Simulation summary

With GGA-PBEsol, we obtain for Sn2PbBaF8 (space group Imm2) an avg. distance from Pb to its 8 NNs of 2.577 Å.